r2SCAN gives BiPd₅Ca₂ (I4mm, #107) a NN Pd–Bi separation of 2.81 Å, a distance between nearest palladium atoms of 2.81 Å and a NN Ca–Pd separation of 2.91 Å.